TaCrIr2 in P4/mmm was studied in r2SCAN meta-GGA, where its d ln M/d ln V equals 1.06 and its K equals 269 GPa.
Y2Co3Ru in R-3m was studied in r2SCAN meta-GGA, where its d ln M/d ln V equals 1.09 and its K equals 126 GPa.
Pd6PtAu2 in C2/m was studied in r2SCAN meta-GGA, where its d ln M/d ln V equals 2.04 and its K equals 183 GPa.
Within r2SCAN+U, CrRhO4 in Cmmm is found to have a d ln M/d ln V of 1.38 and a K of 243 GPa.
Within r2SCAN meta-GGA, NiPt3Ga in Cmcm is found to have a d ln M/d ln V of 1.30 and a K of 227 GPa.
Within r2SCAN meta-GGA, Ti2IrAl in F-43m is found to have a d ln M/d ln V of 0.57 and a K of 179 GPa.
Within r2SCAN meta-GGA, Nb6MoFe in I4/mmm is found to have a d ln M/d ln V of 2.34 and a K of 183 GPa.
Within r2SCAN meta-GGA, CrPd5 in P-62m is found to have a d ln M/d ln V of 0.70 and a K of 169 GPa.
V6NiGe in Pm-3 was studied in r2SCAN meta-GGA, where its d ln M/d ln V equals 1.63 and its K equals 199 GPa.
Within r2SCAN+U, Sr2MnFeO6 in Fm-3m is found to have a d ln M/d ln V of 0.74 and a K of 148 GPa.
Within r2SCAN meta-GGA, HfCoNiPt in Pmmm is found to have a d ln M/d ln V of 1.53 and a K of 209 GPa.
Ba3Sc2Cr2As2O5 in I4/mmm was studied in r2SCAN meta-GGA, where its d ln M/d ln V equals 0.46 and its K equals 82.9 GPa.
BaSr3Ga in C2/m was studied in r2SCAN meta-GGA, where its d ln M/d ln V equals 0.70 and its K equals 15.3 GPa.
Ba8P5 in C2/m was studied in r2SCAN+rVV10, where its d ln M/d ln V equals -0.41 and its K equals 16.5 GPa.
Within r2SCAN meta-GGA, NbNi8 in I4/mmm is found to have a d ln M/d ln V of 2.37 and a K of 221 GPa.
Mn4CoAl5 in P4/mmm was studied in r2SCAN meta-GGA, where its d ln M/d ln V equals 1.52 and its K equals 97.1 GPa.
Within r2SCAN meta-GGA, Ti2NiPt in P4/mmm is found to have a d ln M/d ln V of 1.02 and a K of 185 GPa.
Within r2SCAN meta-GGA, LaCoSb2 in P4/nmm is found to have a d ln M/d ln V of 1.05 and a K of 69.0 GPa.
Within r2SCAN meta-GGA, Ag2BiMnS4 in Pmn21 is found to have a d ln M/d ln V of 0.78 and a K of 42.3 GPa.
Within r2SCAN meta-GGA, TaCo3B2 in Imma is found to have a d ln M/d ln V of 4.99 and a K of 287 GPa.
Within r2SCAN meta-GGA, Nb6VAl in Pm-3 is found to have a d ln M/d ln V of 4.35 and a K of 168 GPa.
Hf5Co4Cu in P4/mmm was studied in r2SCAN meta-GGA, where its d ln M/d ln V equals 1.62 and its K equals 147 GPa.
Within r2SCAN meta-GGA, Mn5Se8 in P-3m1 is found to have a d ln M/d ln V of 0.32 and a K of 36.3 GPa.
Within r2SCAN meta-GGA, Ba7Ru4O15Br2 in R-3m is found to have a d ln M/d ln V of 0.22 and a K of 62.8 GPa.
NbMn2 in P63/mmc was studied in r2SCAN meta-GGA, where its d ln M/d ln V equals 1.58 and its K equals 113 GPa.
Within r2SCAN meta-GGA, Mn6CoRh in P4/mmm is found to have a d ln M/d ln V of 0.87 and a K of 99.5 GPa.
BaRhO2 in Cmcm was studied in r2SCAN meta-GGA, where its d ln M/d ln V equals 0.40 and its K equals 84.6 GPa.
CuMn2O6 in P-31m was studied in r2SCAN+U, where its d ln M/d ln V equals 0.74 and its K equals 177 GPa.
Within r2SCAN meta-GGA, Sr5Si2Sb in I4/mcm is found to have a d ln M/d ln V of -0.11 and a K of 35.1 GPa.
Within r2SCAN+U, BaCa2VF8 in P2/m is found to have a d ln M/d ln V of 0.02 and a K of 62.5 GPa.
Within r2SCAN meta-GGA, Cu3Cr4S8 in R3m is found to have a d ln M/d ln V of 0.60 and a K of 85.9 GPa.
Within r2SCAN meta-GGA, La5SnSi2 in I4/mcm is found to have a d ln M/d ln V of 1.45 and a K of 46.6 GPa.